Q: What does SevenNet-l3i5 (machine-learned potential) give for a (001) slab of Cs₂HgF₄ (space group #139) (7.1 Å thick)?
A: The surface energy is 0.1 J/m².

Q: What does PBEsol give for a neutral vacant Mg site (site 2 of 3) in Mg₉LaY₂ (space group #12) (36-atom simulation cell)?
A: The density of states within about 0.4 eV of the Fermi level is 0.937 states/eV per atom.

Q: What does MACE-MPA-0 (machine-learned potential) give for substitutional Zn on the Cd site in ordered Mg₀.₅Cd₀.₅Se (space group #26) (1 out of 8)?
A: The substitution energy is -0.1 eV.

Task: estimate the HSE06 result for Y₂CuSe (space group #166).
Answer: density of states within about 0.4 eV of the Fermi level 0.591 states/eV per atom

Q: What does LDA give for a neutral H interstitial defect in ordered ZnSe₀.₁₂₅Te₀.₈₇₅ (space group #156) (48-atom simulation cell) (remark: doubtful: the moment doesn't fit the electron count, so bands are partly filled on this k-mesh)?
A: The net spin moment of the cell is 0.584 μB and the largest spin moment on one atom is 0.147 μB.

Task: estimate the HSE06 result for Mg₂Pb₂SnS₅ (space group #160).
Answer: computed smallest direct gap 1.238 eV

Task: estimate the r2SCAN result for Y4Cu3Zn (space group P4/mmm).
Answer: volume 21 Å³ per atom

Task: estimate the PBEsol result for CaPd₄Sn₂ (space group #140).
Answer: elastic constant C33 170.5 GPa, elastic constant C44 42.88 GPa, Poisson's ratio (Hill average) 0.404, longitudinal speed of sound in a polycrystal 4.197 km/s, transverse speed of sound in a polycrystal 1.682 km/s and elastic Debye temperature 211.8 K

Task: estimate the r2SCAN result for substitutional Ba on the La site in La₂ScIr₄Ga₃ (space group #21) (1 out of 6).
Answer: lattice constant a 6.028 Å, lattice constant b 6.031 Å, lattice constant c 10.84 Å, mean distance from the doped site to its 17 nearest neighbours 3.420 Å and change in volume per atom 0.865 %

Task: estimate the AM05 result for Sc3UCo6Ge2 (space group P3m1).
Answer: volume 14 Å³ per atom

Task: estimate the PBEsol result for Mg₃CdZn₂O₆ (space group #115).
Answer: computed widest gap near the Fermi level 0.987 eV and computed gap between filled and empty levels 0.987 eV

Q: What does r²SCAN+D3(BJ) give for ordered Ta₂.₅Nb₀.₅Rh (space group #115)?
A: The density of states within about 0.4 eV of the Fermi level is 0.626 states/eV per atom.

Task: estimate the PBEsol result for a (112̄0)-oriented film of IrCu₃Al₆ (thickness ≈ 8 Å, Co substituted for the outermost Al).
Answer: density of states within about 0.2 eV of the Fermi level 0.735 states/eV per atom, spin polarisation near the Fermi level -45.56 % and largest spin moment on one atom 1.594 μB

Task: estimate the r²SCAN+SOC result for Al substituting for Pt in Y4Rh3Pt (space group P4/mmm) (1 in 4).
Answer: density of states within about 0.4 eV of the Fermi level 0.499 states/eV per atom

Task: estimate the PBE0 result for a neutral vacant Se site in Co₃Se₄O₁₀Cl₂ (space group #12) (38-atom simulation cell) (remark: doubtful).
Answer: computed widest gap near the Fermi level 2.004 eV

Task: estimate the HSE06 result for the (10-10) surface of Rh3Sn (space group P63/mmc) (4.8 Å film).
Answer: work function 4.6 eV

Task: estimate the r2SCAN result for a (110) slab of TiNbWAl (space group #99) (6.9 Å thick).
Answer: density of states within about 0.2 eV of the Fermi level 0.849 states/eV per atom

Task: estimate the HSE06 result for a (100) slab of Ni₃Cu (space group #44) (6.1 Å thick).
Answer: net magnetic moment 0.7 μB per atom

Task: estimate the PBEsol result for a neutral vacant C site in Sc₄InGeC₂ (space group #187) (32-atom supercell, elemental reference states).
Answer: formation energy 1.3 eV

Q: What does PBEsol give for a (100)-oriented film of Mg₂Zn₂Al (thickness ≈ 13 Å, indices referred to the ordered cell, Ca substituted for the outermost Mg)?
A: The work function is 2.9 eV.

Task: estimate the SOGGA11 result for Ta₂NbW₉ (space group #71).
Answer: density of states within about 0.4 eV of the Fermi level 0.429 states/eV per atom

Q: What does HSE06 give for a neutral H interstitial defect in ordered PbS₀.₇₅Te₀.₂₅ (space group #8) (32-atom supercell, elemental reference states) (remark: doubtful: it includes the strain energy of another functional's geometry)?
A: The formation energy is 1.1 eV.

Task: estimate the TPSS result for Ta₄Re₂MoIr (space group #47).
Answer: computed band gap 0.0 eV

Q: What does HSE06 give for substitutional Cr on the Cu site in RaCuB₂O₅ (space group #5) (1 out of 6) (remark: doubtful)?
A: The computed widest gap near the Fermi level is 2.480 eV.

Q: What does r2SCAN give for a (100) slab of ThCo₂P₂ (space group #129) (8.0 Å thick) (remark: doubtful)?
A: The work function is 3.9 eV.

Task: estimate the LDA result for substitutional Sb on the Pb site in HPb₂PF₁₀ (space group #2) (1 out of 4).
Answer: net spin moment of the cell 0.999 μB

Task: estimate the PBEsol result for Ni₅PdSi₃ (space group #38).
Answer: formation energy -0.6 eV per atom

Q: What does rVV10 give for Sc₂SeSTe (space group #8)?
A: The volume is 25 Å³ per atom.

Task: estimate the r2SCAN result for a (101) slab of CaMnSb₂ (space group #129) (7.9 Å thick) (remark: not the ground state).
Answer: net magnetic moment 0.8 μB per atom

Q: What does r2SCAN give for a (101̄0) slab of Ba₆NiCu (space group #163) (13.2 Å thick)?
A: The surface energy is 0.4 J/m².

Task: estimate the r²SCAN+rVV10 result for substitutional Si on the Pb site in massicot (PbO) (1 out of 16).
Answer: substitution energy -1.0 eV

Task: estimate the HSE06 result for a (001) film of TiZnBi (about 14 Å thick ({001} on the underlying tetragonal axes), with As for the outermost Bi).
Answer: work function 3.8 eV